Relaxed structures from a DFT study of these cases:
- Pt on Si's site with added H near the interface of Si4O5N2 on Si(001)
- Pt on Si's site near the interface of Si4O5N2 on Si(001)

They can include metastable forms and reference structures, such as a clean host or a free molecule. Learned potentials proposed many of the starting structures, and made any amorphous part.

A periodic cell (H7N22O54PtSi153, net moment 1 μB), relaxed in r2SCAN:
237
Lattice="11.5491 0 0 0 11.5491 0 -0.5436 -0.5228 28.8671" pbc="T T T"
O 10.914 7.296 0.164
O 3.307 11.33 0.321
O 0.399 11.356 0.297
Si 10.304 11.422 0.495
Si 9.3 3.846 0.565
O 5.152 6.028 0.591
Si 4.949 11.255 0.623
Si 2.197 3.562 0.655
Si 4.575 7.539 0.651
Si 5.198 3.286 0.826
Si 9.47 7.452 1.003
Si 2.275 7.594 1.01
Si 1.849 11.357 1.117
Si 9.562 1.793 1.806
O 5.555 8.075 1.839
Si 5.474 5.239 2.036
Si 1.794 5.532 2.017
Si 9.554 9.585 1.956
Si 5.487 1.459 2.134
Si 1.838 1.832 2.231
Si 9.38 5.519 2.223
Si 5.535 9.667 2.285
Si 1.82 9.428 2.375
Si 7.585 1.724 3.258
Si 11.352 1.865 3.407
Si 7.393 5.608 3.414
Si 11.405 5.567 3.42
Si 7.618 9.657 3.386
Si 3.649 5.565 3.502
Si 11.339 9.463 3.509
Si 3.698 1.729 3.629
Si 3.689 9.572 3.737
Si 7.499 3.652 4.729
Si 7.5 7.614 4.7
Si 7.583 -0.06 4.815
Si 11.356 7.505 4.805
Si 11.361 11.456 4.779
Si 3.699 3.692 4.912
Si 11.378 3.713 4.851
Si 3.698 7.518 4.87
Si 3.64 11.454 5.051
Si 9.41 7.538 6.131
Si 9.477 -0.097 6.19
Si 1.742 3.691 6.229
Si 5.647 3.678 6.21
Si 9.417 3.709 6.157
Si 1.734 7.541 6.181
Si 5.642 7.561 6.179
Si 5.659 11.433 6.218
Si 1.664 -0.104 6.251
Si 5.65 5.632 7.547
Si 9.413 5.637 7.537
Si 1.706 9.482 7.529
Si 5.619 9.487 7.545
Si 9.446 9.486 7.504
Si 1.719 1.794 7.608
Si 5.63 1.776 7.589
Si 9.464 1.805 7.566
Si 1.74 5.635 7.571
Si 3.678 1.772 8.908
Si 7.547 1.785 8.933
Si 3.695 5.637 8.903
Si 11.349 5.628 8.919
Si 3.648 9.506 8.859
Si 7.541 9.5 8.902
Si 11.357 9.489 8.902
Si 11.368 1.779 8.967
Si 7.53 5.65 8.951
Si 3.651 7.6 10.234
Si -0.156 -0.168 10.324
Si 3.664 -0.149 10.26
Si 7.554 -0.139 10.293
Si -0.179 3.699 10.299
Si 3.681 3.691 10.259
Si 7.519 3.703 10.278
Si -0.193 7.585 10.259
Si 7.518 7.605 10.289
Si 5.592 -0.092 11.602
Si 1.769 3.644 11.638
Si 5.593 3.734 11.631
Si 9.432 3.651 11.624
Si 1.734 7.547 11.626
Si 9.456 7.611 11.633
Si 5.552 7.722 11.609
Si 1.798 -0.206 11.698
Si 9.466 -0.16 11.686
Si 9.462 5.62 12.854
Si 5.518 5.754 12.851
Si 5.569 1.799 12.999
Si 1.724 5.583 12.951
Si 1.755 1.734 13.06
Si 9.441 1.759 13.057
Si 1.918 9.406 13.076
Si 9.46 9.491 13.086
Si 5.513 9.648 13.067
Si 7.493 5.803 14.056
Si -0.232 5.418 14.26
Si 3.656 5.689 14.292
Si -0.185 1.673 14.437
Si 7.474 1.739 14.383
Si 3.69 1.818 14.429
Si -0.083 9.39 14.397
Si 7.505 9.656 14.505
Pt 3.77 9.371 14.607
Si 7.302 3.879 15.29
Si -0.137 7.337 15.545
Si 7.489 7.582 15.601
Si 3.575 3.818 15.745
Si -0.146 -0.269 15.815
Si 3.813 -0.094 15.793
Si 11.249 3.568 15.831
Si 3.623 7.362 16.01
Si 7.631 -0.003 16.06
H 3.064 8.975 16.134
Si 9.039 3.858 16.756
Si 5.589 4.448 16.808
Si 9.457 7.087 16.778
Si 1.802 0.157 17.012
H 1.759 1.658 17.02
Si 1.594 6.754 17.017
Si 5.76 6.811 16.984
Si 1.644 4.3 17.086
Si 5.598 -0.029 17.334
N 9.278 5.426 17.416
Si 9.7 -0.054 17.471
O 8.285 2.765 17.799
O 5.369 10.116 18.225
O 1.324 7.786 18.277
O 6.017 3.954 18.351
N 9.759 7.63 18.417
O 10.245 1.111 18.528
N 5.653 1.343 18.469
O 6.284 6.955 18.533
O 9.469 10.23 18.467
Si 6.888 2.607 18.633
O 1.977 3.649 18.561
Si 9.699 6.003 18.951
Si 1.849 -0.075 19.362
Si 9.383 8.932 19.428
O 11.134 5.444 19.466
O 3.407 8.655 19.546
N 3.561 -0.119 19.642
Si 4.426 9.927 19.56
Si 1.8 8.351 19.709
Si 4.538 1.305 19.823
Si 7.141 7.053 19.909
Si 10.863 1.304 20.036
N 1.042 1.456 19.963
N 7.796 8.659 20.024
O 7.391 2.336 20.14
Si 1.916 3.006 20.05
N 8.487 5.915 20.133
N 1.183 9.972 20.06
N 3.478 2.508 20.597
O 1.367 7.083 20.718
O 7.546 -0.305 20.808
Si 0.444 5.687 20.831
O 10.371 9.01 20.768
O 5.405 9.681 20.824
O 10.589 -0.024 20.909
O 10.146 2.488 20.891
O 1.314 4.272 20.979
H 6.149 6.826 20.958
Si 7.01 9.739 21.077
Si -0.106 10.183 21.186
Si 7.045 1.182 21.252
N 5.366 1.147 21.377
Si 9.014 5.635 21.74
N 10.747 5.857 22.039
H 2.901 0.51 22.114
Si 3.876 1.603 22.1
O 8.623 4.145 22.231
Si 9.258 2.663 22.264
O 8.009 1.636 22.468
O 8.1 6.688 22.567
O 7.32 9.269 22.611
O 0.538 10.373 22.674
Si 7.231 7.814 23.325
O 5.643 7.427 23.372
O 10.191 2.448 23.557
O 3.939 2.053 23.667
H 1.242 4.712 23.749
Si 10.959 6.159 23.725
O 10.799 7.745 24.071
Si 1.01 10.89 24.167
H 7.075 4.379 24.341
N 0.862 5.462 24.313
O 3.228 8.095 24.338
O 2.518 -0.071 24.383
O 9.646 5.532 24.467
O 0.061 0.558 24.633
Si 4.708 7.516 24.69
Si 3.579 1.04 24.931
Si 10.493 1.674 24.94
N 7.837 7.75 24.927
N 0.878 9.484 25.128
N 7.108 4.954 25.172
Si 8.383 6.086 25.324
Si 10.904 8.757 25.342
O 4.918 0.275 25.426
O 4.598 6.031 25.376
O 9.79 9.92 25.427
Si 2.198 8.505 25.545
O 9.211 0.93 25.594
N 5.379 8.624 25.823
O 11.005 2.793 25.976
Si 1.35 5.552 25.967
Si 7.06 8.836 26.038
N 7.275 10.558 26.024
O 3.028 1.947 26.151
Si 5.731 5.148 26.169
O 1.812 7.08 26.217
Si 8.903 11.023 26.237
O 2.477 4.47 26.395
Si 5.936 -0.076 26.657
O 10.879 7.917 26.72
O 2.959 9.384 26.657
N 5.096 3.675 26.794
N 8.869 6.157 26.949
Si 3.403 3.29 27.019
N 0.006 5.26 27.011
Si 4.455 9.107 27.174
O 6.496 1.303 27.305
Si -0.393 3.62 27.349
O 6.292 6.039 27.418
Si 10.458 6.514 27.427
O 7.454 8.387 27.556
O 9.231 11.021 27.829
Si 6.08 2.757 27.928
N 5.102 10.544 27.883
Si 7.624 6.8 27.951
O 0.725 2.834 28.2
O 4.378 7.893 28.221
O 9.889 3.597 28.318
O 7.432 3.456 28.476
H 1.211 7.317 28.523
N 3.192 2.994 28.734

A periodic cell (H7N22O54PtSi153, net moment 1 μB), relaxed in r2SCAN:
237
Lattice="11.5491 0 0 0 11.5491 0 -0.5436 -0.5228 28.8671" pbc="T T T"
O 10.905 7.296 0.169
O 3.292 11.331 0.322
O 0.385 11.356 0.3
Si 10.29 11.423 0.498
Si 9.29 3.846 0.571
O 5.133 6.026 0.591
Si 4.934 11.253 0.623
Si 2.188 3.559 0.656
Si 4.558 7.538 0.652
Si 5.189 3.283 0.829
Si 9.459 7.452 1.006
Si 2.258 7.594 1.013
Si 1.835 11.357 1.12
Si 9.547 1.793 1.811
O 5.537 8.073 1.841
Si 5.456 5.239 2.036
Si 1.777 5.53 2.019
Si 9.537 9.586 1.958
Si 5.47 1.457 2.137
Si 1.822 1.832 2.236
Si 9.363 5.52 2.229
Si 5.517 9.666 2.286
Si 1.802 9.428 2.378
Si 7.567 1.725 3.261
Si 11.334 1.865 3.414
Si 7.372 5.612 3.413
Si 11.386 5.565 3.427
Si 7.599 9.658 3.387
Si 3.632 5.564 3.504
Si 11.321 9.463 3.512
Si 3.681 1.728 3.632
Si 3.671 9.572 3.74
Si 7.472 3.656 4.728
Si 7.477 7.616 4.701
Si 7.562 -0.06 4.816
Si 11.334 7.505 4.81
Si 11.341 11.454 4.785
Si 3.677 3.692 4.915
Si 11.352 3.712 4.862
Si 3.678 7.517 4.872
Si 3.62 11.453 5.053
Si 9.383 7.54 6.133
Si 9.452 -0.098 6.194
Si 1.721 3.691 6.235
Si 5.624 3.682 6.213
Si 9.381 3.712 6.161
Si 1.713 7.541 6.184
Si 5.62 7.563 6.182
Si 5.637 11.434 6.221
Si 1.644 -0.106 6.255
Si 9.382 5.642 7.542
Si 1.683 9.481 7.533
Si 5.592 9.489 7.55
Si 9.414 9.483 7.508
Si 1.696 1.792 7.611
Si 5.603 1.778 7.591
Si 9.423 1.806 7.568
Si 1.718 5.637 7.576
Si 5.625 5.635 7.552
Si 3.655 1.772 8.913
Si 7.508 1.773 8.949
Si 3.674 5.643 8.911
Si 11.321 5.635 8.916
Si 3.624 9.506 8.867
Si 7.508 9.498 8.915
Si 11.326 9.49 8.897
Si 11.331 1.795 8.952
Si 7.499 5.654 8.964
Si 3.621 7.605 10.249
Si 7.497 -0.154 10.324
Si 3.626 -0.149 10.269
Si 11.336 -0.149 10.291
Si -0.194 3.708 10.296
Si 3.665 3.692 10.261
Si 7.505 3.699 10.279
Si 7.481 7.61 10.312
Si 11.331 7.586 10.257
Si 1.754 3.673 11.64
Si 5.582 3.716 11.627
Si 9.421 3.653 11.624
Si 1.699 7.573 11.629
Si 9.43 7.612 11.635
Si 1.72 -0.167 11.653
Si 9.43 -0.156 11.684
Si 5.523 -0.132 11.659
Si 5.508 7.709 11.65
Si 9.463 5.62 12.855
Si 5.523 5.722 12.857
Si 1.734 1.752 13.044
Si 5.56 1.787 13.008
Si 1.74 5.61 12.963
Si 1.872 9.476 13.027
Si 9.437 1.76 13.053
Si 9.429 9.495 13.081
Si 5.492 9.605 13.166
Si 7.499 5.781 14.062
Si -0.223 5.438 14.257
Si 3.683 5.674 14.311
Si -0.185 1.699 14.438
Si 7.478 1.72 14.378
Si 3.668 1.831 14.415
Si -0.119 9.415 14.369
Si 7.502 9.631 14.528
Pt 3.636 9.398 14.639
Si 7.331 3.848 15.291
Si -0.126 7.369 15.526
Si 7.502 7.55 15.617
Si -0.163 -0.256 15.8
Si 3.816 -0.072 15.777
Si -0.271 3.599 15.835
Si 3.61 3.806 15.752
Si 3.748 7.39 15.972
H 4.535 9.189 16.002
Si 7.636 -0.015 16.062
Si 9.069 3.856 16.758
Si 5.635 4.405 16.816
Si 9.482 7.087 16.779
Si 1.789 0.114 17.004
H 1.821 1.618 16.998
Si 5.786 6.736 17
Si 1.654 6.855 16.956
Si 1.695 4.344 17.073
Si 5.603 -0.023 17.327
N 9.293 5.428 17.416
Si 9.703 -0.052 17.473
O 8.319 2.76 17.8
O 5.377 10.117 18.213
O 1.352 7.824 18.253
O 6.048 3.932 18.37
N 9.778 7.629 18.42
O 10.256 1.109 18.528
N 5.676 1.338 18.465
O 6.292 6.931 18.55
O 9.479 10.229 18.466
Si 6.923 2.59 18.636
O 1.992 3.684 18.555
Si 9.712 6.002 18.953
Si 1.861 -0.071 19.358
Si 9.393 8.931 19.428
O 11.145 5.44 19.465
O 3.42 8.661 19.549
N 3.574 -0.111 19.626
Si 4.439 9.931 19.552
Si 1.813 8.362 19.7
Si 4.555 1.311 19.816
N 1.058 1.468 19.943
Si 7.153 7.045 19.916
Si 10.879 1.311 20.032
Si 1.933 3.021 20.038
N 7.807 8.653 20.023
O 7.429 2.312 20.139
N 8.503 5.911 20.137
N 1.197 9.98 20.064
N 3.493 2.514 20.588
O 1.372 7.089 20.698
O 7.564 -0.315 20.819
Si 0.455 5.69 20.827
O 10.38 9.018 20.769
O 5.417 9.688 20.816
O 10.609 -0.014 20.909
O 10.164 2.493 20.893
O 1.331 4.278 20.977
H 6.166 6.826 20.973
Si 7.021 9.731 21.078
Si -0.095 10.188 21.187
Si 7.063 1.172 21.258
N 5.381 1.153 21.37
Si 9.026 5.632 21.743
N 10.759 5.858 22.04
H 2.914 0.511 22.103
Si 3.888 1.605 22.092
O 8.636 4.141 22.233
Si 9.272 2.66 22.264
O 8.024 1.632 22.474
O 8.108 6.681 22.572
O 7.32 9.258 22.612
O 0.54 10.376 22.679
Si 7.232 7.804 23.326
O 5.643 7.418 23.374
O 10.205 2.444 23.557
O 3.945 2.051 23.661
Si 10.963 6.158 23.729
H 1.248 4.714 23.755
O 10.799 7.743 24.075
Si 1.01 10.89 24.172
H 7.075 4.374 24.345
N 0.863 5.46 24.32
O 3.226 8.088 24.339
O 2.518 -0.07 24.378
O 9.649 5.53 24.47
O 0.062 0.555 24.647
Si 4.706 7.509 24.692
Si 3.58 1.04 24.927
Si 10.492 1.672 24.944
N 7.835 7.745 24.929
N 0.877 9.483 25.13
N 7.108 4.949 25.175
Si 8.384 6.081 25.326
Si 10.903 8.755 25.346
O 4.916 0.274 25.428
O 4.597 6.025 25.378
O 9.787 9.918 25.431
Si 2.196 8.502 25.546
O 9.205 0.926 25.59
N 5.376 8.619 25.824
O 10.991 2.794 25.983
Si 1.347 5.551 25.975
Si 7.057 8.832 26.038
N 7.269 10.555 26.025
O 3.025 1.949 26.145
Si 5.729 5.142 26.171
O 1.809 7.079 26.224
Si 8.897 11.022 26.237
O 2.474 4.47 26.402
Si 5.931 -0.079 26.66
O 10.875 7.917 26.724
O 2.958 9.384 26.654
N 5.092 3.671 26.798
Si 3.398 3.287 27.021
N 0.002 5.26 27.018
N 8.865 6.154 26.952
Si 4.451 9.103 27.174
O 6.49 1.298 27.31
Si -0.401 3.62 27.355
O 6.287 6.035 27.421
Si 10.454 6.514 27.432
O 7.45 8.383 27.557
O 9.221 11.025 27.831
Si 6.075 2.753 27.932
N 5.095 10.54 27.885
Si 7.619 6.796 27.952
O 0.718 2.83 28.2
O 4.368 7.889 28.221
O 9.887 3.602 28.332
O 7.427 3.453 28.476
H 1.195 7.32 28.526
N 3.183 2.988 28.735

A periodic cell (H7N22O54PtSi153, charge +1), relaxed in r2SCAN:
237
Lattice="11.5491 0 0 0 11.5491 0 -0.5436 -0.5228 28.8671" pbc="T T T"
O 10.917 7.306 0.17
O 3.3 11.334 0.319
O 0.391 11.359 0.299
Si 10.297 11.425 0.495
Si 2.2 3.555 0.641
Si 9.301 3.851 0.578
O 5.14 6.028 0.587
Si 4.563 7.538 0.649
Si 4.942 11.255 0.621
Si 5.206 3.285 0.825
Si 9.469 7.453 1.005
Si 2.262 7.596 1.006
Si 1.841 11.358 1.116
Si 9.551 1.794 1.813
O 5.536 8.074 1.843
Si 5.461 5.242 2.032
Si 1.778 5.529 2.004
Si 9.539 9.588 1.954
Si 5.478 1.46 2.138
Si 1.826 1.834 2.229
Si 9.363 5.525 2.233
Si 5.519 9.667 2.284
Si 1.806 9.429 2.372
Si 7.572 1.731 3.266
Si 11.339 1.867 3.412
Si 7.371 5.622 3.411
Si 11.39 5.563 3.421
Si 7.602 9.664 3.383
Si 3.629 5.566 3.491
Si 11.324 9.464 3.507
Si 3.683 1.733 3.627
Si 3.672 9.575 3.735
Si 7.471 3.671 4.728
Si 7.474 7.624 4.697
Si 7.561 -0.058 4.816
Si 11.335 7.505 4.802
Si 11.341 11.454 4.782
Si 3.671 3.7 4.906
Si 11.352 3.713 4.861
Si 3.674 7.518 4.861
Si 3.62 11.457 5.049
Si 9.383 7.542 6.124
Si 5.635 -0.113 6.22
Si 9.452 -0.099 6.193
Si 1.721 3.696 6.233
Si 5.615 3.693 6.205
Si 9.381 3.724 6.163
Si 1.713 7.543 6.175
Si 5.613 7.567 6.173
Si 1.644 -0.105 6.25
Si 5.615 5.645 7.546
Si 9.388 5.658 7.548
Si 1.683 9.48 7.526
Si 5.584 9.486 7.543
Si 9.408 9.478 7.504
Si 1.69 1.795 7.605
Si 5.589 1.79 7.578
Si 9.401 1.811 7.557
Si 1.716 5.645 7.575
Si 3.649 1.772 8.908
Si 7.484 1.762 8.942
Si 11.313 1.82 8.926
Si 3.668 5.655 8.915
Si 11.333 5.667 8.931
Si 3.618 9.506 8.866
Si 7.499 9.475 8.906
Si 11.327 9.495 8.888
Si 7.491 5.648 8.952
Si 11.289 -0.126 10.246
Si 7.433 -0.177 10.302
Si 3.619 -0.149 10.264
Si 3.664 3.698 10.25
Si 7.5 3.696 10.265
Si 11.348 3.726 10.282
Si 3.624 7.617 10.266
Si 7.47 7.587 10.312
Si 11.349 7.624 10.295
Si 9.376 -0.158 11.621
Si 1.674 -0.094 11.588
Si 1.749 3.719 11.62
Si 5.582 3.675 11.614
Si 9.418 3.662 11.611
Si 9.423 7.605 11.633
Si 1.739 7.649 11.696
Si 5.511 7.659 11.668
Si 5.49 11.308 11.689
Si 9.475 5.616 12.868
Si 5.511 5.663 12.867
Si 5.577 1.721 12.959
Si 9.396 1.741 12.996
Si 1.717 1.796 13.002
Si 1.757 5.642 12.969
Si 9.3 9.515 13.028
Si 1.729 9.657 13.053
Si 5.382 9.495 13.259
Si 7.5 5.757 14.056
Si 3.681 1.76 14.33
Si -0.187 5.471 14.274
Si 3.674 5.622 14.345
Si 11.265 9.49 14.287
Si -0.226 1.695 14.358
Si 7.471 1.68 14.361
Si 7.44 9.594 14.525
Pt 3.47 9.311 14.66
Si 7.343 3.81 15.262
Si -0.174 7.457 15.465
Si 7.548 7.523 15.611
Si 3.703 -0.122 15.715
Si 3.708 3.687 15.71
Si -0.245 -0.219 15.78
Si 11.213 3.568 15.768
H 2.013 9.241 15.79
Si 3.983 7.358 15.944
Si 7.604 -0.053 16.046
Si 1.826 7.81 16.608
Si 9.052 3.851 16.753
Si 5.683 4.348 16.824
Si 9.509 7.092 16.799
Si 1.73 3.381 16.948
Si 1.731 0.088 16.985
H 1.678 1.728 16.982
Si 5.908 6.66 17.027
Si 5.566 -0.08 17.279
N 9.295 5.421 17.406
Si 9.664 -0.047 17.489
O 8.33 2.727 17.771
O 1.365 8.213 18.118
O 5.345 10.081 18.183
N 5.66 1.299 18.413
O 6.068 3.882 18.379
N 9.8 7.613 18.44
O 10.255 1.106 18.536
O 1.982 3.643 18.529
O 9.488 10.214 18.462
Si 6.935 2.529 18.607
O 6.324 6.89 18.581
Si 9.708 5.977 18.955
Si 1.855 -0.026 19.392
O 11.133 5.385 19.441
Si 9.406 8.924 19.441
Si 4.44 9.932 19.548
N 3.57 -0.105 19.595
O 3.418 8.67 19.583
Si 1.8 8.458 19.66
Si 4.566 1.305 19.794
N 1.05 1.495 19.949
Si 10.862 1.331 20.044
Si 7.174 7.028 19.955
N 7.822 8.639 20.034
O 7.457 2.247 20.096
Si 1.949 3.028 20.058
N 8.513 5.891 20.147
N 1.196 10.052 20.1
O 1.326 7.122 20.526
N 3.508 2.509 20.576
O 7.593 -0.332 20.827
Si 0.455 5.706 20.776
O 10.396 9.042 20.774
O 5.432 9.706 20.799
O 10.591 0.018 20.932
O 10.163 2.525 20.891
O 1.376 4.321 20.938
H 6.172 6.824 20.999
Si 7.033 9.722 21.085
Si -0.107 10.227 21.219
N 5.398 1.145 21.338
Si 7.083 1.152 21.251
Si 9.052 5.637 21.756
N 10.792 5.874 22.022
H 2.937 0.501 22.085
Si 3.914 1.595 22.085
Si 9.28 2.669 22.277
O 8.653 4.152 22.254
O 8.024 1.646 22.465
O 8.133 6.704 22.557
O 7.32 9.259 22.619
O 0.524 10.408 22.704
Si 7.245 7.804 23.335
O 5.66 7.411 23.375
O 3.978 2.041 23.647
O 10.224 2.426 23.552
Si 10.993 6.171 23.723
H 1.264 4.711 23.764
O 10.828 7.756 24.064
Si 1.02 10.908 24.198
H 7.094 4.372 24.34
N 0.886 5.468 24.318
O 3.241 8.088 24.337
O 2.534 -0.06 24.366
O 9.668 5.545 24.448
O 0.087 0.575 24.692
Si 4.72 7.505 24.694
Si 3.601 1.041 24.924
N 7.856 7.745 24.93
Si 10.495 1.678 24.959
N 0.894 9.49 25.137
N 7.128 4.95 25.168
Si 8.406 6.08 25.324
Si 10.919 8.762 25.345
O 4.932 0.271 25.426
O 4.613 6.019 25.373
O 9.803 9.924 25.425
Si 2.215 8.508 25.546
O 9.204 0.926 25.582
N 5.392 8.613 25.825
O 10.958 2.82 25.988
Si 1.367 5.558 25.979
Si 7.072 8.829 26.041
N 7.282 10.55 26.023
O 3.041 1.959 26.13
Si 5.748 5.14 26.167
O 1.825 7.087 26.225
Si 8.907 11.021 26.235
O 2.494 4.477 26.4
O 2.978 9.393 26.649
Si 5.946 -0.082 26.661
O 10.886 7.919 26.718
N 5.112 3.668 26.793
N 8.885 6.148 26.949
Si 3.416 3.291 27.016
N 0.022 5.267 27.022
Si 4.467 9.103 27.174
O 6.505 1.295 27.309
Si -0.389 3.631 27.363
O 6.304 6.032 27.416
Si 10.47 6.519 27.434
O 7.469 8.379 27.557
O 9.231 11.028 27.827
Si 6.096 2.753 27.928
Si 7.636 6.791 27.949
N 5.11 10.54 27.887
O 0.743 2.824 28.175
O 4.377 7.889 28.219
O 9.927 3.625 28.376
O 7.456 3.449 28.457
H 1.202 7.332 28.52
N 3.201 2.985 28.73

A periodic cell (H7N22O54PtSi153, charge +1), relaxed in r2SCAN:
237
Lattice="11.5491 0 0 0 11.5491 0 -0.5436 -0.5228 28.8671" pbc="T T T"
O 10.91 7.305 0.166
O 3.304 11.346 0.324
O 0.395 11.371 0.3
Si 10.301 11.432 0.494
Si 2.194 3.57 0.649
Si 9.294 3.856 0.564
O 5.147 6.039 0.592
Si 4.947 11.267 0.62
Si 4.57 7.551 0.652
Si 5.195 3.295 0.823
Si 9.465 7.463 1.001
Si 2.269 7.607 1.006
Si 1.846 11.371 1.117
Si 9.557 1.805 1.806
O 5.545 8.086 1.846
Si 5.469 5.25 2.034
Si 1.79 5.544 2.011
Si 9.55 9.596 1.954
Si 5.485 1.472 2.136
Si 1.834 1.846 2.232
Si 9.375 5.531 2.222
Si 5.531 9.68 2.283
Si 1.816 9.441 2.372
Si 7.584 1.742 3.26
Si 11.347 1.882 3.405
Si 7.388 5.624 3.412
Si 11.401 5.582 3.414
Si 7.615 9.673 3.382
Si 3.643 5.58 3.497
Si 11.336 9.478 3.506
Si 3.695 1.746 3.627
Si 3.684 9.589 3.735
Si 7.498 3.674 4.732
Si 7.496 7.631 4.696
Si 11.357 -0.077 4.774
Si 7.58 -0.045 4.812
Si 11.375 3.732 4.848
Si 11.352 7.52 4.8
Si 3.695 3.71 4.91
Si 3.693 7.534 4.864
Si 3.635 -0.078 5.048
Si 9.406 7.558 6.126
Si 1.659 -0.085 6.246
Si 5.655 -0.097 6.213
Si 9.474 -0.078 6.186
Si 1.738 3.71 6.226
Si 5.643 3.698 6.207
Si 9.419 3.735 6.161
Si 1.729 7.559 6.174
Si 5.637 7.579 6.172
Si 5.646 5.654 7.543
Si 9.416 5.668 7.544
Si 1.701 9.501 7.52
Si 5.614 9.505 7.537
Si 9.443 9.504 7.498
Si 1.714 1.812 7.603
Si 5.625 1.795 7.583
Si 9.459 1.825 7.561
Si 1.736 5.657 7.567
Si 3.642 9.527 8.849
Si 3.673 1.794 8.901
Si 7.542 1.805 8.927
Si 3.691 5.656 8.897
Si 7.524 5.667 8.949
Si 11.356 5.662 8.929
Si 7.537 9.518 8.894
Si 11.356 9.512 8.896
Si 11.364 1.806 8.96
Si 3.659 -0.129 10.248
Si 3.649 7.625 10.225
Si -0.173 -0.143 10.312
Si 7.549 -0.121 10.281
Si -0.189 3.726 10.294
Si 3.674 3.712 10.254
Si 7.512 3.722 10.273
Si -0.181 7.629 10.276
Si 7.523 7.627 10.282
Si 5.586 -0.077 11.589
Si 1.759 3.681 11.626
Si 5.585 3.743 11.624
Si 9.423 3.668 11.619
Si 9.457 7.626 11.634
Si 5.55 7.717 11.597
Si 1.788 -0.153 11.68
Si 9.457 -0.141 11.682
Si 1.763 7.587 11.653
Si 5.515 5.761 12.849
Si 9.456 5.633 12.851
Si 1.728 1.775 13.046
Si 5.561 1.807 12.992
Si 1.713 5.611 12.954
Si 5.533 9.657 13.046
Si 9.424 1.776 13.05
Si 1.886 9.499 13.094
Si 9.45 9.507 13.075
Si 7.489 5.811 14.053
Si -0.241 5.429 14.26
Si 3.649 5.704 14.281
Si -0.204 1.689 14.428
Si 7.46 1.743 14.379
Si 3.667 1.822 14.398
Si -0.105 9.407 14.424
Si 7.507 9.654 14.519
Pt 3.793 9.321 14.589
Si 7.293 3.884 15.279
Si -0.142 7.341 15.551
Si 7.494 7.579 15.607
Si 3.741 -0.12 15.745
Si 3.56 3.824 15.749
Si -0.188 -0.244 15.814
Si 11.231 3.574 15.826
Si 7.618 -0.005 16.054
Si 3.628 7.333 16.075
H 3.006 8.898 16.086
Si 9.024 3.856 16.751
Si 5.581 4.434 16.802
Si 9.456 7.081 16.793
Si 1.762 0.126 17.016
H 1.794 1.628 17
Si 1.569 6.74 17.039
Si 5.782 6.793 16.998
Si 1.622 4.286 17.09
Si 5.58 -0.072 17.312
N 9.269 5.419 17.42
Si 9.673 -0.057 17.486
O 8.263 2.745 17.766
O 5.335 10.08 18.195
O 5.997 3.925 18.337
O 1.298 7.778 18.286
N 5.618 1.314 18.424
N 9.756 7.618 18.426
O 10.219 1.107 18.534
O 6.285 6.927 18.544
O 9.457 10.214 18.462
Si 6.868 2.575 18.604
O 1.959 3.623 18.553
Si 9.692 5.99 18.962
Si 1.83 -0.096 19.372
Si 9.373 8.92 19.436
O 11.129 5.43 19.466
O 3.388 8.633 19.538
Si 4.407 9.903 19.55
N 3.544 -0.141 19.62
Si 1.783 8.335 19.722
Si 4.519 1.284 19.805
Si 7.138 7.035 19.927
Si 10.845 1.294 20.044
N 1.026 1.436 19.955
Si 1.902 2.988 20.048
N 7.785 8.643 20.022
O 7.378 2.295 20.102
N 8.482 5.899 20.14
N 1.168 9.957 20.07
N 3.466 2.486 20.581
O 1.358 7.064 20.722
O 7.538 -0.324 20.792
Si 0.433 5.668 20.839
O 10.358 9 20.774
O 5.395 9.667 20.804
O 10.57 -0.038 20.906
O 10.134 2.482 20.893
O 1.304 4.252 20.973
H 6.135 6.811 20.966
Si 6.999 9.724 21.075
Si 7.036 1.161 21.236
Si -0.122 10.175 21.199
N 5.356 1.128 21.349
Si 9.005 5.625 21.753
N 10.739 5.844 22.043
H 2.9 0.489 22.103
Si 3.872 1.585 22.09
O 8.605 4.135 22.232
Si 9.244 2.655 22.268
O 7.993 1.627 22.45
O 8.09 6.69 22.562
O 7.305 9.264 22.608
O 0.527 10.378 22.678
Si 7.222 7.811 23.33
O 5.634 7.426 23.372
O 10.175 2.442 23.558
O 3.941 2.043 23.65
Si 10.954 6.158 23.731
H 1.215 4.689 23.769
O 10.796 7.746 24.069
Si 1.003 10.895 24.174
H 7.068 4.378 24.347
N 0.858 5.463 24.315
O 3.221 8.101 24.338
O 2.513 -0.068 24.378
O 9.636 5.534 24.463
O 0.056 0.564 24.635
Si 4.699 7.519 24.692
Si 3.577 1.041 24.926
Si 10.486 1.677 24.946
N 7.832 7.752 24.928
N 0.871 9.488 25.13
N 7.1 4.959 25.173
Si 8.377 6.087 25.328
Si 10.898 8.759 25.342
O 4.915 0.279 25.423
O 4.59 6.037 25.38
O 9.784 9.924 25.424
Si 2.192 8.511 25.547
O 9.205 0.933 25.6
N 5.373 8.63 25.822
O 10.998 2.802 25.974
Si 1.346 5.557 25.971
Si 7.055 8.84 26.038
N 7.27 10.562 26.023
O 3.025 1.956 26.14
Si 5.723 5.154 26.17
O 1.806 7.085 26.218
Si 8.898 11.025 26.238
O 2.472 4.476 26.398
Si 5.934 -0.069 26.655
O 10.871 7.921 26.719
O 2.953 9.39 26.658
N 5.092 3.68 26.794
Si 3.399 3.294 27.015
N 0.002 5.266 27.015
N 8.864 6.159 26.952
Si 4.45 9.116 27.172
O 6.494 1.31 27.303
Si -0.397 3.626 27.349
O 6.285 6.045 27.419
Si 10.453 6.519 27.429
O 7.45 8.392 27.556
O 9.226 11.023 27.831
Si 6.078 2.764 27.924
N 5.098 10.554 27.881
Si 7.618 6.806 27.95
O 0.721 2.838 28.197
O 4.378 7.907 28.226
O 9.889 3.603 28.324
O 7.427 3.465 28.476
H 1.203 7.335 28.52
N 3.189 2.997 28.732
